Simulation summary

Ar(100)/GeAsSe(001) junction by r²SCAN+rVV10 → work of separation (WoS) 0.143 J/m², shortest interatomic distance across the interface 3.83 Å, interface dipole potential -0.0882 eV
Fm-3m NaCl(100) on Pm-3m Mg3NF3(100) by r²SCAN+rVV10 → work of separation (WoS) 0.418 J/m², shortest interatomic distance across the interface 2.38 Å, interface dipole potential 0.603 eV
Ag(111)/GaSb(111)B junction, coincidence cell 2 by r²SCAN+rVV10 (remark: this method failed a lab check: work of separation) → work of separation (WoS) 1.23 J/m²
RuO2(100)/ZrSiO4(110) junction, coincidence cell 2 by r²SCAN+rVV10 (remark: this method failed a lab check: work of separation) → work of separation (WoS) 1.86 J/m²
MgI2(0001)/SrCaGe(001) junction by r²SCAN+rVV10 → work of separation (WoS) 0.239 J/m², shortest interatomic distance across the interface 3.31 Å, interface dipole potential 0.101 eV
Au(100)/CaS(100) junction by r²SCAN+rVV10 (remark: this method failed a lab check: work of separation) → work of separation (WoS) 0.945 J/m²
In(001)/La2O2S(01-11) junction by r²SCAN+rVV10 (remark: this method failed a lab check: work of separation) → work of separation (WoS) 0.563 J/m²
Cu(111)/Cs2ZrCl6(111) junction by r²SCAN+rVV10 (remark: this method failed a lab check: work of separation) → work of separation (WoS) 0.329 J/m²